- amorphous In-Ga-O with In:Ga = 3:1, O atom (neighbours In at 2.09 Å (which has 6 O), In at 2.12 Å (6 O), In at 2.18 Å (6 O), In at 2.31 Å (5 O)), quenched sample no. 1, free of defects, convolved with a 1 eV broadening function, energies calibrated on the observed peak of ZnO: r2SCAN with half a core hole (remark: not checked against measurements; a learned potential made the glass) σ_peak (O K-edge absorption, 1st of 2 peaks) 1.31 Mb, O K-edge absorption cross section at the 2nd of 2 peaks 1.03 Mb
- oxidation by H2O2 in water of the Ge–Si bond in SiGe under native oxide (modeled as a Ge(OSiH3)2(SiH3)-SiH3 cluster), stepwise oxidation mechanism, 3 additional explicit waters, etchant concentration 1 mol/L: r2SCAN-D4/SMD//B3LYP-D4 (remark: this method missed its lab check; the change with temperature is unreliable; ωB97M-V's barriers for Ge and SiGe are far above those from measured etch rates) base-10 logarithm of the per-bond Eyring rate in s⁻¹ at 80 °C and an etchant concentration of 1 mol L⁻¹ 0.0
- interstitial H in a stack of monoclinic HfO2(010) between Mo(110) electrodes with 5.6 more O per nm², 9.4×10¹³ defects/cm² in monoclinic HfO2, 10.4 Å from the electrode's outermost atomic layer at interface 2: HSE06 (remark: one site in one model; only one void was searched; not checked against measurements) defect formation energy at the electrode Fermi level, referenced to H2 molecules 1.45 eV
- β-Si3N4(0001) with 6.0 OH and 6.0 NH per nm², tricarbonyl(2,3-dimethylbutadiene)ruthenium adsorbed, 1.50 nm² cell: r2SCAN+rVV10 (remark: the slab has a lower form) supercell dipole moment change due to adsorption, positive when the positive end points to the vacuum 0.31 e Å, zero-point energy correction to the adsorption energy 0.02 eV, molar entropy of adsorption (harmonic) at 250 °C and 1 bar -198 J/(mol K)
- amorphous phase of In-Ga-Zn-O with 1:3:6 cation stoichiometry, O atom (bonded to 1 Ga and 2 Zn; 3.26 Å from the defect) at interstitial H (charge -1; as a hydroxyl; nearest metals Ga at 2.3 Å, Zn at 2.4 Å, Zn at 2.5 Å, Zn at 2.6 Å and Zn at 2.6 Å): HSE06 on r2SCAN geometries (remark: such values missed their lab check; a learned potential made the glass; metals trap two of the electrons, and in HSE06 such forms are almost never as stable as charge +1; includes a lasting rearrangement of the glass; the sign means little, as η is near 1) C_Q(¹⁷O) -4.21 MHz
- a-HfO2 (6.7 OH/nm²), reaction BuPO3H2 → PC4H10O3* + H* (BuPO3H2 = butylphosphonic acid), 1.19 nm² slab cell, gas phase at 10 Pa: transition-state theory on r2SCAN+rVV10 (remark: this method missed its lab check on sticking probabilities; no saddle was found; one patch of a glass that a learned potential made) log10 of the site-normalised forward rate (s⁻¹) at 250 °C, reverse step neglected 4.3
- atomic Cl adsorbed on bare Cu2O(111), coverage 0.81 per nm²: r2SCAN+rVV10 (remark: a self-trapped state could be lower; the gap nearly closes, so it's sensitive to the cell and method; distant slab atoms move, so it may depend on the cell's size; the surface is metastable, as it has a lower form) net charge of the adsorbed species by Bader partitioning -0.57 e, vacuum-level change caused by the adsorbate 0.47 eV, absolute net spin population of the adsorbate from Hirshfeld analysis 0.02 Bohr magnetons
- an isolated pair of neutral P and Ti atoms, lowest electronic state found, spin-unrestricted: scalar-relativistic r2SCAN ⟨S²⟩(R = 1.6 Å) 0.81, ⟨S²⟩(R = 1.8 Å) 0.77, ⟨S²⟩(R = 2 Å) 0.83
- nitrogen substituting for oxygen in amorphous Ga2O3, O site originally coordinated by three Ga atoms at 1.85, 1.85 and 1.96 Å: HSE06 (relaxed in HSE06) (remark: a learned potential made the glass; not checked against measurements, and a related check on crystals missed; one site in one model) effective correlation energy U 0.29 eV
- the gas-phase reaction PH2(NEtMe) → PH + HNEtMe: transition-state theory on ωB97M-V//PBE0-D3(BJ) (remark: not checked against measurements; the saddle lies below the separated products; the products need a change of spin) log10 of the first-order rate coefficient at the high-pressure limit, in s⁻¹, at 200 °C -10.9, log10 of the first-order rate coefficient at the high-pressure limit, in s⁻¹, at 300 °C -6.7, log10 of the first-order rate coefficient at the high-pressure limit, in s⁻¹, at 400 °C -3.7
- first transition state in the aqueous cleavage of the Si-O bond of Si(CH2NH2)(OH)2-OSiH3 (a cluster model of a low-k film or a silane's monolayer) by OH⁻, 3 further explicit waters, etchant at 1 mol/L, associative path; at this point: Si-O forms and H transfer: B3LYP-D4/C-PCM distance between the central Si and the leaving O 1.690 angstrom, magnitude of the imaginary vibrational frequency 185 cm-1, incipient Si–O bond length 2.362 angstrom, bond angle between the attacking and departing groups 173 deg
- SiCl3I adsorbed on Si-terminated CoSi2(111): optB88-vdW//rev-vdW-DF2 (remark: the same calculation in rev-vdW-DF2 missed its lab check on binding energies) harmonic Gibbs free energy of adsorption at 10 Pa and 200 °C 0.68 eV, harmonic Gibbs free energy of adsorption at 10 Pa and 300 °C 0.93 eV, harmonic Gibbs free energy of adsorption at 10 Pa and 400 °C 1.18 eV
- a-Ta2O5 (4.7 OH/nm²), reaction [C2H3O2]H* + Ru(EtCp)2 → [C2H3O2]Ru(EtCp)* + EtCpH (Ru(EtCp)2 = bis(ethylcyclopentadienyl)ruthenium) at a full inhibitor layer of acetic acid (bound by AcOH + OH* → C2H3O2* + H2O; 3.9 per nm²), less one molecule per cell,, 1.27 nm² slab cell, gas phase at 10 Pa: transition-state theory on r2SCAN+rVV10 (remark: not checked against measurements; from a constrained structure, not a true saddle; one patch of a glass that a learned potential made; the slab has a lower form; with estimated vibrations) log10 of the attempt frequency for reaction from the adsorbed state in s⁻¹ at 250 °C 12.0, log10 of the first-order rate constant for reaction of the adsorbed species, in s⁻¹, at 250 °C -10.2
- aqueous cleavage of the Si-O bond of Si(OH)2(O⁻)-OSiH3 (a cluster model of SiO2 in an alkali) by water, associative pathway in pure water, 3 extra explicit H2O: DLPNO-CCSD(T)/CBS//B3LYP-D4 plus ωB97M-V/SMD solvation (remark: this method missed its lab check) G(reactant complex) − G(separated reactants) at 25 °C -13.1 kJ/mol, free energy of the Si–O bond-forming transition state TS1 relative to the isolated reactants at 25 °C 42.4 kJ/mol, free energy of the adduct intermediate relative to the isolated reactants at 25 °C 9.6 kJ/mol, relative free energy of TS2 at 25 °C (Si-O cleavage, separated reactants taken as zero) 33.8 kJ/mol, ΔG of the product complex vs. separated reactants (25 °C) -9.8 kJ/mol
- AlH2(acac) adsorbed on Al/Ir-terminated IrAl(110), acac: acetylacetonate: optB88-vdW//rev-vdW-DF2 (remark: the same calculation in rev-vdW-DF2 missed its lab check; a bond is so stretched that an adsorbate may be little more than its pieces) adsorption energy E_ads (negative = bound) -3.53 eV, formation energy relative to Al(s), CH4(g), H2O(g) and H2(g) 0.36 eV
- aqueous conversion of [Pb(HO2)(OH)(H2O)2] (distorted seesaw, singlet, ligand bound by 1 O, protonated at O) to [Pb(H2O2)(OH)2] (trigonal pyramidal, singlet, ligand bound by 1 OH, protonated at O and coordinated O), balanced by liquid water; ligand, in any protonation state: peroxide: ωB97M-V/SMD//B3LYP-D4 with no outer waters (remark: not checked against measurements) standard Gibbs energy difference (products − reactants) at 25 °C 0.9 kJ/mol
- *CH3OH → *CH2OH + *H over Ni(111): harmonic transition-state theory on r2SCAN+rVV10//rev-vdW-DF2 (remark: the same calculation in rev-vdW-DF2 missed its lab check on barriers) decadic logarithm of the forward rate coefficient in s⁻¹ at 200 °C 3.8, decadic logarithm of the forward rate coefficient in s⁻¹ at 300 °C 5.4, decadic logarithm of the forward rate coefficient in s⁻¹ at 400 °C 6.5, log10 of the reverse rate coefficient in s⁻¹ per surface site at 300 °C, for unit coverages of the reacting species 5.4, reactive sticking coefficient at 300 °C (log10) -4.4
- H* on clean Al(111), 0.91/nm² coverage: vdW-DF2 (remark: the same calculation in r2SCAN+rVV10 missed its lab check) adsorption energy (negative if bound) -2.12 eV, Ead referenced to 0.5 H2 0.32 eV
- Mg on Ga's site with added H near the interface of amorphous Al2O3 on amorphous InGaZnO4, 2.3 Å into the amorphous InGaZnO4 from interface 1: HSE06 (remark: one site in one model; includes a wider rearrangement of the stack; not checked against measurements) energy change on passivation, atoms exchanged with H2 molecules, Fermi level at midgap of amorphous InGaZnO4 (negative if exothermic) -2.15 eV
- bare Cu(111), inhibitor layer of 1-hexyne (bound by BuCCH → C6H9* + ½ H2), 1.48 nm² cell: optB88-vdW//r2SCAN+rVV10 (remark: r2SCAN+rVV10 missed its lab check on layers' densities and losses) reaction energy per additional molecule on increasing the coverage from 4 to 4.7 nm⁻² -0.67 eV, reaction energy per additional molecule on increasing the coverage from 4.7 to 5.4 nm⁻² -1.09 eV, reaction energy per additional molecule on increasing the coverage from 5.4 to 6.1 nm⁻² -1.49 eV, reaction energy per additional molecule on increasing the coverage from 6.1 to 6.7 nm⁻² 1.03 eV
- step from cyclo[C(CHCH)CHCHCHCH]* and O* (initial state) to cyclo[C(CHC)CHCHCHCH]* and OH* (final state) on the Ru(0001) facet: harmonic transition-state theory on optB88-vdW//rev-vdW-DF2 (remark: the same calculation in rev-vdW-DF2 missed its lab check on barriers) log10 of the forward rate constant in site⁻¹ s⁻¹ at 200 °C and unit coverages -1.4, log10 of the forward rate constant in site⁻¹ s⁻¹ at 300 °C and unit coverages 1.2, log10 of the forward rate constant in site⁻¹ s⁻¹ at 400 °C and unit coverages 3.1, log10 of the reverse rate coefficient in s⁻¹ per surface site at 300 °C, for unit coverages of the reacting species 5.1
- V_O-2H complex in a-InZnO with In:Zn = 1:5, site-averaged: DD-PBE0 + transition-state theory with r2SCAN prefactors (remark: a learned potential made the glass; not checked against measurements; in r2SCAN it would probably ionise first at some sites; a larger cell would probably lower r2SCAN's barrier at most sites) log10(Γ/s⁻¹) of the minimum-barrier 2 H(metal) → H2 transition, q = 0, T = 100 °C -4.6, log10(Γ/s⁻¹) of the minimum-barrier 2 H(metal) → H2 transition, q = 0, T = 250 °C 0.7, log10(Γ/s⁻¹) of the minimum-barrier 2 H(metal) → H2 transition, q = 0, T = 400 °C 3.6
- β-Ga2O3:Nb (C2/m) with [Nb] = 3.2×10²¹ cm⁻³ (8.33% of the Ga sites), periodically repeated neutral dopants, site with 6 O neighbors and point symmetry m, r2SCAN lattice constants of the pristine host, no SOC: HSE06 on r2SCAN geometries (remark: not checked against measurements) mean energy of the minority-spin Nb d level in the conduction band (above the valence band edge) 7.40 eV, bottom of the minority-spin Nb d level in the conduction band (above the valence band edge) 6.97 eV, top of the minority-spin Nb d level in the conduction band (above the valence band edge) 8.00 eV, filling of the minority-spin CB level with Nb d character 0.0 %, share on Nb of the minority-spin Nb d level in the conduction band 63 %
- clean Si(001)-2×1 with a single P atom immediately beneath the site, reaction PH3(g) → PH2* + H* (dissociative adsorption) at the two atoms of one dimer (bare Si and bare Si), lateral cell area of 2.36 nm²: rev-vdW-DF2//r2SCAN+rVV10 (remark: not checked against measurements) E(product) − E(separated reactants) -2.16 eV